Simulation summary

## reaction Ru(CH2CHCHCH2)(PhEt)* → Ru(CH2CHCHCH2)* + PhEt* on Ru(0001) precovered with 0.6 PhEt per nm², 1.59 nm² cell, PhEt: ethylbenzene
rev-vdW-DF2 results
length of the breaking Ru-C bond in the transition state: 2.90 Å
rigid-slab imaginary frequency at the first-order saddle point, given as a positive number: 30 cm^-1
zero-point energy correction to the forward activation energy: -0.01 eV